First-principles data

formula  symmetry  method  result
Na<sub>2</sub>HgMnCl<sub>6</sub>  P2<sub>1</sub>/c, #14  r²SCAN+U  5d-projected electron count per Hg site in the occupied bands 10; mercury 5d band centre (filled states only, valence band top at zero) -5.79 eV; 3d-projected electron count per Mn site in the occupied bands 5.2; manganese 3d band centre (filled states only, valence band top at zero) -2.93 eV; 3p-projected electron count per Cl site in the occupied bands 5.7; chlorine 3p band centre (filled states only, valence band top at zero) -2.21 eV
In5Ga4Sn2  C2/m  DFT-r2SCAN  4p-projected electron count per Ga site in the occupied bands 1.9; normalized first moment of the occupied Ga 4p projected density of states about E<sub>F</sub> -3.89 eV; 5s-projected electron count per Sn site in the occupied bands 1.5; normalized first moment of the occupied Sn 5s projected density of states about E<sub>F</sub> -6.83 eV; 5p-projected electron count per Sn site in the occupied bands 2.3; normalized first moment of the occupied Sn 5p projected density of states about E<sub>F</sub> -3.07 eV
La6Fe13Sn  I4/mcm  DFT-r2SCAN  5d-projected electron count per La site in the occupied bands 2.4; normalized first moment of the occupied La 5d projected density of states about E<sub>F</sub> -1.53 eV; 4f-projected electron count per La site in the occupied bands 0.1; normalized first moment of the occupied La 4f projected density of states about E<sub>F</sub> -1.15 eV; 3d-projected electron count per Fe site in the occupied bands 6.7; normalized first moment of the occupied Fe 3d projected density of states about E<sub>F</sub> -2.56 eV
Gd<sub>2</sub>CoSi<sub>2</sub>  C2/m, #12  DFT-r2SCAN  5d-projected electron count per Gd site in the occupied bands 2.3; normalized first moment of the occupied Gd 5d projected density of states about E<sub>F</sub> -2.21 eV; 4f-projected electron count per Gd site in the occupied bands 7.0; normalized first moment of the occupied Gd 4f projected density of states about E<sub>F</sub> -4.84 eV; 3d-projected electron count per Co site in the occupied bands 7.9; normalized first moment of the occupied Co 3d projected density of states about E<sub>F</sub> -1.93 eV